We ran LDA+U on sinoite (Si2N2O) and found that its calculated smallest direct gap is 5.128 eV.
When IrRh3 (Pmmm, No. 47) is calculated with PBEsol, the V/N is 13.6 Å³ per atom.
When Zr2CSn (R-3m, No. 166) is calculated with PBEsol, the ρ × λ (directional average) is 12.73 10⁻¹⁶ Ω m², the resistivity–mean free path product in the basal plane is 10.26 10⁻¹⁶ Ω m², the ρ0λ along c is 24.60 10⁻¹⁶ Ω m², the polycrystalline Poisson's ratio ν (Hill average) is 0.290, the polycrystalline longitudinal sound velocity is 5.367 km s⁻¹ and the transverse sound velocity vt of the polycrystalline aggregate is 2.918 km s⁻¹.
We ran PET-OMat-S (machine-learned potential) on Si3Ge2Sn (P3m1, No. 156) (remark: without LO-TO splitting) and found that its maximum zone-center phonon frequency (no LO-TO splitting) is 436 cm-1.
When Ta4Rh4Ga2BiSb (I-4, No. 82) is calculated with r2SCAN+rVV10, the calculated bandgap energy is 1.00 eV.
When HfRhPtAu (Pmmm, No. 47) is calculated with PET-OMAD-S (machine-learned potential) (remark: without LO-TO splitting), the maximum zone-center phonon frequency (no LO-TO splitting) is 187 cm-1.
We ran HSE06 on NaAgCdGeSe4 (I-4, No. 82) (+1% [100] uniaxial strain, lateral dimensions fixed) and found that its calculated bandgap energy is 1.81 eV.
We ran PET-OMat-S (machine-learned potential) on Co2NiAl3 (C2/m) (-1.5% biaxial strain in the (001) plane) and found that its minimum optical phonon frequency ω_min at the Γ point (imaginary modes negative) is 154.4 cm-1.